With DFT-PBEsol, we obtain for W/Pt(111) (single adatom, 3% biaxial tensile strain) (remark: the adatom is metastable, as it's lower once it enters or rearranges the surface) a nearest-neighbor Pt distance at the lowest-energy site of 2.32 angstrom, a vertical adatom height in the most favourable adsorption site, referenced to the clean surface's outermost atom of 1.41 angstrom, a q$_{Bader}$ at the most stable adsorption site of 1.06 e and an adatom spin moment magnitude (Hirshfeld) at the preferred adsorption site of 0.00 μ_B.

With r2SCAN on HSE06 geometries, we obtain for a molybdenum atom occupying an aluminum lattice site in alpha-aluminum(III) oxide (#167) (charge 0, spin 3/2, about C3 symmetry, nucleus: O with 3 Al at 1.82 to 1.97 Å and 1 Mo at 2.03 Å, 2.03 Å from the atom with the most spin, mean of 3 alike) (remark: in a test radical the isotropic part was over 25% off the all-electron value) an a$_{iso}$(¹⁷O) of -3.80 MHz and an anisotropic part b of the ¹⁷O hyperfine interaction (A∥ = a$_{iso}$ + 2b) of 2.00 MHz.

Calculations on the transition state of the gas-phase silylation Ni(tmeda)Cl2 + SiH2Cl2 → Ni(SiHCl2)(tmeda)Cl + HCl (singlet path; tmeda: tetramethylethylenediamine) with ωB97X-D3(BJ) (remark: spin-contaminated) yield a length of the Ni-Cl bond being cleaved of 2.58 angstrom, a Mayer bond order of the breaking Ni–Cl bond of 0.39, a length of the H-Si bond being cleaved of 1.83 angstrom, a Mayer bond order of the breaking H–Si bond of 0.29, a length of the developing nickel–silicon bond of 2.31 angstrom and a Mayer bond order of the forming Ni-Si bond of 0.66.

With optB88-vdW//rev-vdW-DF2, we obtain for the reaction Hf(MeCp)2(NH)* → Hf(MeCp)(NH)* + (MeCp)* on Hf/N-terminated HfN(100) (remark: this method puts whole depositions too far uphill; an adsorbate's ring lies on the surface, and has nearly left its metal) a reaction energy E$_{rxn}$, non-interacting separate adsorbates of -0.18 eV.